{"compound": "a-B0.7Si0.3ON0.43/Si interface", "method": "dielectric-dependent PBE0", "remark": "a learned potential made the glass; this method failed its lab check", "theoretical insulator bandgap Eg [eV]": 7.870}
{"compound": "a-Al0.8Ta0.2O1.7/ML WS2 interface", "method": "dielectric-dependent PBE0", "remark": "a learned potential made the glass; this method failed its lab check", "theoretical insulator bandgap Eg [eV]": 7.095}
{"compound": "a-B0.8Mg0.2O1.2N0.13/GaN interface", "method": "dielectric-dependent PBE0", "remark": "a learned potential made the glass", "theoretical insulator bandgap Eg [eV]": 8.235}
{"compound": "amorphous La0.9Mg0.1O1.45 on GaN", "method": "dielectric-dependent PBE0", "remark": "a learned potential made the glass", "theoretical insulator bandgap Eg [eV]": 5.163}
{"compound": "a-Tm2O3/3C-SiC interface", "method": "dielectric-dependent PBE0", "remark": "a learned potential made the glass; this method failed its lab check; 4f levels left out", "theoretical insulator bandgap Eg [eV]": 5.657}
{"compound": "a-Zn0.9Sr0.1O/GaN interface", "method": "dielectric-dependent PBE0", "remark": "a learned potential made the glass", "theoretical insulator bandgap Eg [eV]": 3.218}
{"compound": "amorphous Si0.8Ga0.2O1.9 on 4H-SiC", "method": "dielectric-dependent PBE0", "remark": "a learned potential made the glass", "theoretical insulator bandgap Eg [eV]": 8.220}
{"compound": "a-Sc0.7Si0.3O1.41N0.16/Ge interface", "method": "dielectric-dependent PBE0", "remark": "a learned potential made the glass; this method failed its lab check", "theoretical insulator bandgap Eg [eV]": 5.894}
{"compound": "a-CaO/ML MoS2 interface", "method": "dielectric-dependent PBE0", "remark": "a learned potential made the glass; this method failed its lab check", "theoretical insulator bandgap Eg [eV]": 4.768}
{"compound": "a-SrTiO3/AlGaAs2 interface", "method": "dielectric-dependent PBE0", "remark": "a learned potential made the glass; this method failed its lab check", "theoretical insulator bandgap Eg [eV]": 5.748}
{"compound": "a-Si0.6Zr0.4O1.45N0.36/GaN interface", "method": "dielectric-dependent PBE0", "remark": "a learned potential made the glass", "theoretical insulator bandgap Eg [eV]": 5.886}
{"compound": "a-Ga0.8Hf0.2O1.6/GaN interface", "method": "dielectric-dependent PBE0", "remark": "a learned potential made the glass", "theoretical insulator bandgap Eg [eV]": 5.076}
{"compound": "a-Al2O3/Si interface", "method": "dielectric-dependent PBE0", "remark": "a learned potential made the glass; this method failed its lab check", "theoretical insulator bandgap Eg [eV]": 7.250}
{"compound": "a-SiO1.45N0.36/GaN interface", "method": "dielectric-dependent PBE0", "remark": "a learned potential made the glass", "theoretical insulator bandgap Eg [eV]": 7.398}
{"compound": "a-Al0.6Si0.4O0.68N0.68/4H-SiC interface", "method": "dielectric-dependent PBE0", "remark": "a learned potential made the glass", "theoretical insulator bandgap Eg [eV]": 5.521}
{"compound": "amorphous Nd2O3 on 4H-SiC", "method": "dielectric-dependent PBE0", "remark": "a learned potential made the glass; 4f levels left out", "theoretical insulator bandgap Eg [eV]": 4.953}
{"compound": "a-P0.9Be0.1O2.35/3C-SiC interface", "method": "dielectric-dependent PBE0", "remark": "a learned potential made the glass; this method failed its lab check", "theoretical insulator bandgap Eg [eV]": 9.383}
{"compound": "a-Al0.8In0.2O1.5/4H-SiC interface", "method": "dielectric-dependent PBE0", "remark": "a learned potential made the glass", "theoretical insulator bandgap Eg [eV]": 5.574}
{"compound": "a-La0.9Lu0.1O1.5/GaN interface", "method": "dielectric-dependent PBE0", "remark": "a learned potential made the glass", "theoretical insulator bandgap Eg [eV]": 5.000}
{"compound": "a-Y0.6Hf0.4O1.7/ML MoS2 interface", "method": "dielectric-dependent PBE0", "remark": "a learned potential made the glass; this method failed its lab check", "theoretical insulator bandgap Eg [eV]": 5.996}
{"compound": "amorphous Hf0.9Si0.1O1.71N0.19 on GaN", "method": "dielectric-dependent PBE0", "remark": "a learned potential made the glass", "theoretical insulator bandgap Eg [eV]": 5.466}
{"compound": "a-Be0.9Mg0.1O/GaN interface", "method": "dielectric-dependent PBE0", "remark": "a learned potential made the glass", "theoretical insulator bandgap Eg [eV]": 7.919}
{"compound": "a-Si0.8Zr0.2O2/Si interface", "method": "dielectric-dependent PBE0", "remark": "a learned potential made the glass; this method failed its lab check", "theoretical insulator bandgap Eg [eV]": 8.981}
{"compound": "a-P0.7Si0.3O2.35/Ge interface", "method": "dielectric-dependent PBE0", "remark": "a learned potential made the glass; this method failed its lab check", "theoretical insulator bandgap Eg [eV]": 9.711}
{"compound": "a-Zr0.6Y0.4O1.8/GaN interface", "method": "dielectric-dependent PBE0", "remark": "a learned potential made the glass", "theoretical insulator bandgap Eg [eV]": 5.689}
{"compound": "a-Al0.5Ca0.5O0.76N0.33/4H-SiC interface", "method": "dielectric-dependent PBE0", "remark": "a learned potential made the glass", "theoretical insulator bandgap Eg [eV]": 4.347}
{"compound": "a-Ti0.6Ba0.4O1.6/GaN interface", "method": "dielectric-dependent PBE0", "remark": "a learned potential made the glass", "theoretical insulator bandgap Eg [eV]": 5.710}
{"compound": "amorphous La1O0.91N0.39 on GaN", "method": "dielectric-dependent PBE0", "remark": "a learned potential made the glass", "theoretical insulator bandgap Eg [eV]": 2.800}
{"compound": "a-Zr0.9Ga0.1O1.95/4H-SiC interface", "method": "dielectric-dependent PBE0", "remark": "a learned potential made the glass", "theoretical insulator bandgap Eg [eV]": 5.646}
{"compound": "a-Ca0.6Hf0.4O1.4/InAs interface", "method": "dielectric-dependent PBE0", "remark": "a learned potential made the glass; this method failed its lab check", "theoretical insulator bandgap Eg [eV]": 5.956}
{"compound": "amorphous Al0.7Hf0.3O1N0.43 on GaN", "method": "dielectric-dependent PBE0", "remark": "a learned potential made the glass", "theoretical insulator bandgap Eg [eV]": 5.059}
{"compound": "amorphous La0.9Sc0.1O1.5 on Ga2AsP", "method": "dielectric-dependent PBE0", "remark": "a learned potential made the glass; this method failed its lab check", "theoretical insulator bandgap Eg [eV]": 4.992}